Calculated properties

We ran r2SCAN+U on Sr₂Ti₂O₅ (space group Pbam, orthorhombic) and found that its mean Bader charge (Sr) is 1.58 e, its mean Bader charge (Ti) is 1.91 e and its mean Bader charge (O) is -1.40 e. We ran r2SCAN+U on LiAcNpO₅ (space group C2/c, monoclinic) and found that its volume is 15.2 Å³ per atom.